Computed values

Task: estimate the DFT (LDA) result for the (10-10) surface of Hg2SSe (P6_3mc) (7.5 Å film).
Answer: calculated minimum direct band gap 0.499 eV

Q: What does DFT (LDA) give for a (110) film of BaTe (about 10 Å thick, with Sr for the outermost Ba)?
A: The calculated minimum direct band gap is 1.754 eV.

Task: estimate the DFT-PBEsol result for the (10-11) surface of PbSb2O6-type SrSb2O6 (P-31m) (10.5 Å film).
Answer: calculated minimum direct band gap 2.236 eV

Task: estimate the DFT-r2SCAN result for Rb2CaH4 (I4/mmm).
Answer: calculated minimum direct band gap 3.782 eV

When bulk HgS (red HgS, P3121) is measured, the band gap is 2.1 eV.
Task: estimate the WC result for the (10-10) surface of wurtzite HgS (10.8 Å film).
Answer: calculated minimum direct band gap 0.785 eV

Task: estimate the HSE06@PBE result for an atomically thin sheet of 1T-SnSSe (4 layers).
Answer: calculated minimum direct band gap 1.490 eV

Experimentally, bulk GaSe (ε, P-6m2) has a smallest direct gap of 2.13 eV (single crystal, 4.2 K, magneto-optical absorption).
Q: What does HSE06@PBE give for a sheet of GaSe (P-6m2) (2 layers)?
A: The calculated minimum direct band gap is 2.255 eV.

Task: estimate the DFT-r2SCAN result for InI (Cmcm).
Answer: calculated minimum direct band gap 1.615 eV

Q: What does HSE03 give for the (11-20) surface of LaAuO2 (R-3m) (5.8 Å film)?
A: The calculated minimum direct band gap is 2.891 eV.

In experiments on bulk InN (P63mc), the band gap is 0.7 eV (approximate).
Q: What does B3LYP give for the (11-20) surface of hexagonal InN (3.6 Å film)?
A: The calculated minimum direct band gap is 2.400 eV.

Q: What does HSE06@PBE give for the (11-20) surface of GaAlN2 (P3m1) (6.3 Å film)?
A: The calculated minimum direct band gap is 3.551 eV.

Task: estimate the DFT-r2SCAN result for Sn3SSeTe (P3m1).
Answer: calculated minimum direct band gap 0.319 eV